DFT results

We ran r²SCAN on the point defect H<sub>i</sub> in ruthenium aluminide (Pm-3m) (CsCl structure, 108-atom host supercell) (remark: not checked against measurements) and found that its stabilisation energy relative to H displaced off-centre on an empty Al site, under Ru-rich conditions is 2.38 eV and its stabilisation energy relative to H displaced off-centre on an empty Ru site, under Ru-rich conditions is 1.25 eV.

When O off-centre on a vacant Ni site in NiSi (Pnma) (MnP type structure, 96-site supercell) is calculated with r²SCAN (remark: not checked against measurements), the stabilisation energy relative to O displaced off-centre on an empty Si site, under Si-rich conditions is 1.65 eV.